DFT results

crystal  case  method  remark  result
amorphous In-Ga-Zn oxide (In:Ga:Zn = 5:1:6)  O atom (bonded to 1 Ga and 3 Zn; 3.71 Å from the defect) at an O vacancy (charge +2; the missing O was bonded to 2 In and 2 Zn; nearest metals Zn at 2.2 Å, In at 2.2 Å, Zn at 2.6 Å, In at 2.6 Å and Ga at 3.3 Å)  DFT-r2SCAN  such values missed their lab check; a learned potential made the glass  ¹⁷O QCC (C_Q) -1.93 MHz; quadrupolar asymmetry 0.61
amorphous Ga-Zn-O with Ga:Zn = 5:1  O atom (bonded to 3 Ga and 1 Zn; to 2 Ga and 2 Zn without the defect; 3.73 Å from the defect) at interstitial H (charge -1; as a hydroxyl; nearest metals Ga at 2.3 Å, Ga at 2.4 Å, Ga at 2.6 Å, Ga at 2.7 Å and Zn at 3.1 Å)  HSE06 on r²SCAN geometries  such values missed their lab check; a learned potential made the glass; metals trap two of the electrons  ¹⁷O QCC (C_Q) -3.94 MHz
amorphous multicomponent oxide with In, Ga and Zn cations in a mole ratio of 2:3:1  O atom (bonded to 1 In, 1 Ga and 1 Zn; 3.89 Å from the defect) at interstitial H (charge +1; as a hydroxyl; nearest metals Zn at 2.3 Å, Ga at 2.6 Å, In at 2.6 Å, In at 2.7 Å and Ga at 2.9 Å)  LAK on r²SCAN geometries  such values missed their lab check; a learned potential made the glass  ¹⁷O QCC (C_Q) 4.38 MHz
amorphous In-Ga-Zn oxide (In:Ga:Zn = 1:1:4)  O atom (bonded to 1 In, 1 Ga and 2 Zn; 2.82 Å from the defect) at an O vacancy with one H 2.1 Å away (charge -1; as H on metal; the missing O was bonded to 1 Ga and 2 Zn; the metals nearest to the vacant site are Ga at 1.5 Å, Zn at 1.6 Å, Zn at 1.9 Å, Ga at 3.3 Å and Zn at 3.4 Å)  LAK on r²SCAN geometries  such values missed their lab check; a learned potential made the glass; it may ionize in a larger cell; metals trap two of the electrons, and in HSE06 such forms are almost never as stable as charge +1  ¹⁷O QCC (C_Q) 3.19 MHz
amorphous multicomponent oxide with In, Ga and Zn cations in a mole ratio of 3:1:1  O atom (bonded to 2 In and 1 Ga at 1.81 to 2.10 Å), quenched structure 8, no defects  HSE06 on r²SCAN geometries  such values missed their lab check; a learned potential made the glass  ¹⁷O QCC (C_Q) 6.39 MHz
amorphous multicomponent oxide with In, Ga and Zn cations in a mole ratio of 4:1:1  O atom (bonded to 2 In, 1 Ga and 1 Zn at 1.91 to 2.21 Å), quenched structure 5, no defects  HSE06 on r²SCAN geometries  such values missed their lab check; a learned potential made the glass  ¹⁷O QCC (C_Q) -0.83 MHz
amorphous Ga-Zn-O with Ga:Zn = 2:1  O atom (bonded to 3 Ga; to 2 Ga and 1 Zn without the defect; 1.87 Å from the defect) at an O vacancy (charge +2; the missing O was bonded to 2 Ga and 1 Zn; nearest metals Ga at 2.0 Å, Ga at 2.3 Å, Zn at 2.5 Å, Ga at 3.1 Å and Ga at 3.4 Å)  DFT-r2SCAN  such values missed their lab check; a learned potential made the glass; includes a lasting rearrangement of the glass  ¹⁷O QCC (C_Q) 5.89 MHz; quadrupolar asymmetry 0.31
amorphous multicomponent oxide with In, Ga and Zn cations in a mole ratio of 1:4:1  O atom (bonded to 1 In and 2 Ga at 1.85 to 2.13 Å), quenched structure 3, no defects  DFT-r2SCAN  such values missed their lab check; a learned potential made the glass  ¹⁷O QCC (C_Q) 4.96 MHz; quadrupolar asymmetry 0.46